crystal & functional & remark & result \\
\hline
HfIr$_3$/GaN (0001) interface & r2SCAN & - & interface energy E$_{int}$ 1.13 J/m² \\
NiSi (001)/HfSiO$_4$ (110) stack & r2SCAN+rVV10 & this method failed a lab check: work of separation & ideal work of separation (W$_{sep}$) 1.14 J/m² \\
As (0001)/Si$_2$N$_2$O (010) stack & r2SCAN+rVV10 & this method failed a lab check: work of separation & ideal work of separation (W$_{sep}$) 0.60 J/m² \\
MgTiO$_3$ (01-12)/Rb$_3$AuO (110) stack & r2SCAN+rVV10 & - & ideal work of separation (W$_{sep}$) 1.04 J/m²; shortest interatomic distance across the interface 1.74 Å; dipole potential step across the interface 2.58 eV \\